Formula & Symmetry & Theory & Result \\
\hline
RbNaSnO3 & C2/c & r²SCAN & absolute value of the nuclear quadrupole coupling constant of sodium 1.35 MHz; highest NQR transition frequency for Na 0.677 MHz; Sn-site V$_{zz}$ -9.72 ×10²¹ V/m²; EFG asymmetry parameter η at the Sn site 0.71 \\
InHfRuO6 & P42nm & r²SCAN & absolute value of the nuclear quadrupole coupling constant of hafnium 915 MHz; highest NQR transition frequency for Hf 194 MHz; Ru-site V$_{zz}$ -2.27 ×10²¹ V/m²; EFG asymmetry parameter η at the Ru site 0.99; absolute value of the nuclear quadrupole coupling constant of ruthenium 25.2 MHz; highest NQR transition frequency for Ru 6.69 MHz \\
Hf$_{3}$Mo$_{2}$Zn & Cmmm & r²SCAN & absolute value of the nuclear quadrupole coupling constant of zinc 4.55 MHz; highest NQR transition frequency for Zn 1.30 MHz \\
HfCrSi & P-62m & r²SCAN & absolute value of the nuclear quadrupole coupling constant of chromium 7.35 MHz; highest NQR transition frequency for Cr 3.73 MHz \\
TaRuRhGa & I-4m2 & r²SCAN & absolute value of the nuclear quadrupole coupling constant of gallium 3.66 MHz; highest NQR transition frequency for Ga 1.83 MHz \\
NaBa$_{3}$TaS$_{6}$ & R-3c & r2SCAN+rVV10 & absolute value of the nuclear quadrupole coupling constant of barium 42.1 MHz; highest NQR transition frequency for Ba 22.0 MHz; Ta-site V$_{zz}$ -1.51 ×10²¹ V/m²; EFG asymmetry parameter η at the Ta site 0.00; absolute value of the nuclear quadrupole coupling constant of tantalum 116 MHz; highest NQR transition frequency for Ta 24.8 MHz \\
Hf$_{6}$CoAl$_{2}$ & P-62m & r²SCAN & absolute value of the nuclear quadrupole coupling constant of aluminum 10.6 MHz; highest NQR transition frequency for Al 3.17 MHz \\
LaCo$_{2}$Cu & R-3m & r²SCAN & absolute value of the nuclear quadrupole coupling constant of cobalt 69.4 MHz; highest NQR transition frequency for Co 14.9 MHz; Cu-site V$_{zz}$ 5.65 ×10²¹ V/m²; EFG asymmetry parameter η at the Cu site 0.00; absolute value of the nuclear quadrupole coupling constant of copper 30.0 MHz; highest NQR transition frequency for Cu 15.0 MHz \\
CuZnP$_{2}$O$_{7}$ & P-1 & r2SCAN+U & absolute value of the nuclear quadrupole coupling constant of zinc 17.3 MHz; highest NQR transition frequency for Zn 5.00 MHz \\
CaMn4Al8 & I4/mmm & r²SCAN & absolute value of the nuclear quadrupole coupling constant of manganese 46.8 MHz; highest NQR transition frequency for Mn 13.6 MHz \\
Ca2HfTaP4 & P2/m & r²SCAN & absolute value of the nuclear quadrupole coupling constant of tantalum 738 MHz; highest NQR transition frequency for Ta 150 MHz \\
Sr2MgZn3In4 & P-4m2 & r²SCAN & absolute value of the nuclear quadrupole coupling constant of magnesium 3.52 MHz; highest NQR transition frequency for Mg 1.06 MHz \\
NaBaBO$_{3}$ & C2/m & r²SCAN & absolute value of the nuclear quadrupole coupling constant of boron 2.58 MHz; highest NQR transition frequency for B 1.29 MHz \\
BaMgSnTe3 & P21/m & r2SCAN+rVV10 & absolute value of the nuclear quadrupole coupling constant of magnesium 3.32 MHz; highest NQR transition frequency for Mg 0.917 MHz; Sn-site V$_{zz}$ -8.01 ×10²¹ V/m²; EFG asymmetry parameter η at the Sn site 0.20 \\
SrLaIr$_{2}$Ga$_{2}$ & P-3m1 & r²SCAN & absolute value of the nuclear quadrupole coupling constant of lanthanum 57.4 MHz; highest NQR transition frequency for La 12.3 MHz; Ga-site V$_{zz}$ 14.2 ×10²¹ V/m²; EFG asymmetry parameter η at the Ga site 0.00; absolute value of the nuclear quadrupole coupling constant of gallium 58.7 MHz; highest NQR transition frequency for Ga 29.4 MHz \\
Bi$_{2}$MgPdO$_{6}$ & P2$_{1}$/c & r²SCAN & absolute value of the nuclear quadrupole coupling constant of magnesium 3.28 MHz; highest NQR transition frequency for Mg 0.869 MHz \\
NpHBr$_{2}$ & P6$_{3}$/mmc & r2SCAN+rVV10 & absolute value of the nuclear quadrupole coupling constant of bromine 28.9 MHz; highest NQR transition frequency for Br 14.5 MHz \\
CaGaO(BO3) & Ccc2 & r²SCAN & absolute value of the nuclear quadrupole coupling constant of gallium 15.6 MHz; highest NQR transition frequency for Ga 8.87 MHz; B-site V$_{zz}$ 2.60 ×10²¹ V/m²; EFG asymmetry parameter η at the B site 0.24; absolute value of the nuclear quadrupole coupling constant of boron 2.55 MHz; highest NQR transition frequency for B 1.29 MHz \\
SrZnSnSe$_{4}$ & Ama2 & r2SCAN+rVV10 & absolute value of the nuclear quadrupole coupling constant of zinc 9.06 MHz; highest NQR transition frequency for Zn 2.48 MHz; Sn-site V$_{zz}$ -5.98 ×10²¹ V/m²; EFG asymmetry parameter η at the Sn site 0.24 \\
C$_{13}$H$_{13}$ClCuN$_{2}$O$_{3}$ & P-1 & r2SCAN+rVV10 & absolute value of the nuclear quadrupole coupling constant of chlorine 20.1 MHz; highest NQR transition frequency for Cl 10.6 MHz \\
PdZn$_{2}$Al & P4/mmm & r²SCAN & absolute value of the nuclear quadrupole coupling constant of zinc 2.75 MHz; highest NQR transition frequency for Zn 0.771 MHz; Al-site V$_{zz}$ 0.70 ×10²¹ V/m²; EFG asymmetry parameter η at the Al site 0.00; absolute value of the nuclear quadrupole coupling constant of aluminum 2.48 MHz; highest NQR transition frequency for Al 0.743 MHz \\
RbNaI$_{2}$ & R-3m & r2SCAN+rVV10 & absolute value of the nuclear quadrupole coupling constant of sodium 0.385 MHz; highest NQR transition frequency for Na 0.192 MHz; I-site V$_{zz}$ -0.41 ×10²¹ V/m²; EFG asymmetry parameter η at the I site 0.00; absolute value of the nuclear quadrupole coupling constant of iodine 6.81 MHz; highest NQR transition frequency for I 2.04 MHz \\
Fr$_{2}$(OH)Br & P2$_{1}$/m & r2SCAN+rVV10 & absolute value of the nuclear quadrupole coupling constant of hydrogen 0.316 MHz; highest NQR transition frequency for H 0.238 MHz; Br-site V$_{zz}$ -1.07 ×10²¹ V/m²; EFG asymmetry parameter η at the Br site 0.47; absolute value of the nuclear quadrupole coupling constant of bromine 8.01 MHz; highest NQR transition frequency for Br 4.15 MHz \\
CsCuHgF6 & Imma & r²SCAN & absolute value of the nuclear quadrupole coupling constant of copper 30.8 MHz; highest NQR transition frequency for Cu 15.4 MHz \\